First-principles data

r²SCAN+rVV10 predicts that Cs2Ag3TeBr3 (No. 4) has a D_calc of 5.59 g/cc, an E_hull (compound itself excluded from the hull) of 26 meV atom⁻¹ and an atomization energy per atom of 3.02 eV/atom. r²SCAN+D4 gives Cd3(OH)6·2H2O (No. 2) a D_calc of 4.01 g/cc. r2SCAN gives AcRhN (No. 131) a D_calc of 9.81 g/cc, an E_hull (compound itself excluded from the hull) of -66 meV atom⁻¹, an atomization energy per atom of 5.50 eV/atom and a DOS at the Fermi level of 0.39 per eV per atom. r2SCAN gives LaSF (No. 129) a D_calc of 5.51 g/cc, an E_hull (compound itself excluded from the hull) of -43 meV atom⁻¹ and an atomization energy per atom of 6.05 eV/atom. Experiment gives LaSF (P4/nmm) a density of 5.581 g/cm³ (tetragonal PbFCl type, X-ray density). r²SCAN+U predicts that Tl2MoO6 (No. 121) has a D_calc of 7.90 g/cc. r²SCAN+rVV10 gives KCl3 (No. 62) a D_calc of 2.29 g/cc, an E_hull (compound itself excluded from the hull) of -34 meV atom⁻¹ and an atomization energy per atom of 2.50 eV/atom. r2SCAN predicts that Hf5CuSn3 (No. 193) has a D_calc of 11.89 g/cc, an E_hull (compound itself excluded from the hull) of -13 meV atom⁻¹, an atomization energy per atom of 5.47 eV/atom and a DOS at the Fermi level of 0.76 per eV per atom. r²SCAN+rVV10 gives MgW2S7 (C2) a D_calc of 3.65 g/cc, an E_hull (compound itself excluded from the hull) of 280 meV atom⁻¹ and an atomization energy per atom of 4.63 eV/atom. PBE predicts that OsRh3 (No. 166) has a D_calc of 14.68 g/cc, an E_hull (compound itself excluded from the hull) of 21 meV atom⁻¹, an atomization energy per atom of 6.38 eV/atom and a DOS at the Fermi level of 1.21 per eV per atom. PBE gives Pd2ZnH2 (I4/mmm) a D_calc of 9.11 g/cc, an E_hull (compound itself excluded from the hull) of 65 meV atom⁻¹, an atomization energy per atom of 2.82 eV/atom and a DOS at the Fermi level of 0.20 per eV per atom. r²SCAN+rVV10 gives Ca3Sn4Se7 (No. 166) a D_calc of 5.07 g/cc and an atomization energy per atom of 4.02 eV/atom. r2SCAN gives YMgGeCl (No. 156) a D_calc of 3.55 g/cc and an atomization energy per atom of 3.99 eV/atom. r2SCAN predicts that TbNi2B6 (Cmmm) has a D_calc of 6.94 g/cc and a DOS at the Fermi level of 0.211 per eV per atom. r2SCAN gives AcAlGe (I41md) a D_calc of 7.01 g/cc, an E_hull (compound itself excluded from the hull) of -61 meV atom⁻¹, an atomization energy per atom of 4.39 eV/atom and a DOS at the Fermi level of 0.20 per eV per atom. r2SCAN gives La2Ir3Al3 (No. 129) a D_calc of 9.79 g/cc, an E_hull (compound itself excluded from the hull) of 9 meV atom⁻¹, an atomization energy per atom of 5.93 eV/atom and a DOS at the Fermi level of 0.62 per eV per atom. r2SCAN gives La4N2S3 (No. 58) a D_calc of 5.25 g/cc, an E_hull (compound itself excluded from the hull) of -50 meV atom⁻¹ and an atomization energy per atom of 6.01 eV/atom.